First-principles data

Measurements on TiO2 (rutile, P42/mnm) find an electron affinity of 4 eV. At the HSE06 level, the (010) titanium dioxide surface [Pnma] (9.4 Å film) shows an electron affinity of 3.91 eV.

At the GGA-PBE level, the (010) β-NaFeO2-type magnesium silicon nitride surface (6.5 Å film) shows an electron affinity of 2.76 eV.

At the LDA level, the (010) surface of SnSi5 [Imm2] (5.9 Å film, hydrogen-capped) shows an electron affinity of 3.40 eV.

According to WC, the (0001) InCu3O2 surface [R-3m] (6.5 Å film) has an electron affinity of 3.74 eV.

At the HSE06 level, the (010) InAl2P3 surface [Imm2] (17.8 Å film) shows an electron affinity of 4.31 eV.

At the PBE+D3(BJ) level, a 2D sheet of In4TeSe2S [Pm] (1 layer) (remark: doubtful) shows an electron affinity of 4.38 eV.

Experimentally, SiO2 (amorphous) has an electron affinity of 0.9 eV (300 K, approximate). According to r²SCAN, the (100) α-cristobalite silica surface (7.6 Å film) has an electron affinity of 2.07 eV.

At the HSE06@PBE level, the (11-20) ordered In0.5Ga0.5N surface [R3m] (5.1 Å film) shows an electron affinity of 4.54 eV.

According to vdW-DF2, a 2D sheet of molybdenum dibromide dioxide [Cc] (2 layers) has an electron affinity of 5.92 eV.

At the WC level, the (11-20) ordered AlP0.2As0.8 surface [R3m] (4.0 Å film) shows an electron affinity of 3.77 eV.

At the HSE03 level, the (110) cubic aluminum phosphide surface (17.4 Å film) shows an electron affinity of 4.36 eV.

According to r²SCAN, the (111) silicon surface (6.3 Å film, hydrogen-capped) has an electron affinity of 3.43 eV.